DFT results

1. Ge3S3SeTe2 (P31m), on the lattice of Hf3S3SeTe2: r2SCAN+D3(BJ) calculated E_gap 0.0 eV
2. TaRh intermetallic (No. 62): DFT (PBEsol) bulk resistivity at room temperature 51 uOhm cm
3. In2GaAlP3Bi (Cm): DFT (PBEsol) (remark: without LO-TO splitting) highest optical phonon frequency at Γ 378 cm-1
4. Ag4SiGeO6 (No. 8): SCAN+rVV10 (remark: doubtful: it includes the strain energy of another functional's geometry) formation enthalpy -1.2 eV per atom
5. Nb2Zn intermetallic (No. 129): HSE06 hybrid DFT minimum optical phonon frequency ω_min at the Γ point (imaginary modes negative) 72.05 cm-1
6. InTiZnGa intermetallic (No. 47): DFT (PBEsol) cell volume per atom 16 Å³ per atom
7. lonsdaleite Si, uniaxially strained by +1% along [0001]: modified Tersoff (force field) energy relative to the unstrained structure 1.138 meV per atom, axial stress under uniaxial loading (tensile positive) 1.821 GPa
8. cobalt indium germanide (Co2InGe2) (No. 164): BLYP average DOS within approximately ±0.2 eV of the Fermi level 0.432 states/eV per atom
9. CdZrSeO6 (No. 149): DFT (PBEsol) formation enthalpy -1.6 eV per atom
10. Rb2Na2SeTe (P4mm), on the lattice of Cs2Na2SeTe: DFT (PBEsol) calculated direct band gap 1.696 eV
11. CaRuCu2 intermetallic (No. 160): r2SCAN+rVV10 average DOS within approximately ±0.2 eV of the Fermi level 0.653 states/eV per atom, average Fermi velocity 2.636 10⁵ m/s
12. zirconium tungsten carbide (ZrWC) (No. 189): PET-OMat-S (machine-learned potential) VRH shear modulus G 98.31 GPa, polycrystalline Young's modulus (Hill) 258.1 GPa, second-order elastic constant C11 327.5 GPa, second-order elastic constant C12 192.7 GPa, second-order elastic constant C13 162.5 GPa, second-order elastic constant C33 378.8 GPa
13. tantalum nitride (TaN) (No. 221): r2SCAN meta-GGA density ρ 12.83 g/cm3, mean nearest-neighbour distance 2.115 Å, unit-cell parameter a 4.230 Å, average nearest-neighbor distance at the 4-coordinate Ta site 2.115 Å [experiment: TaN (hexagonal, P-62m): density 14.1 g/cm³ (directly measured, not X-ray density)]
14. CrReNi8 intermetallic (No. 83): BEEF-vdW calculated E_gap 0.0 eV
15. Ag3Pt5 (Amm2): AM05 cell volume per atom 15 Å³ per atom
16. RuRh3Al4 (P4/mmm): DFT (PBEsol) cell volume per atom 13 Å³ per atom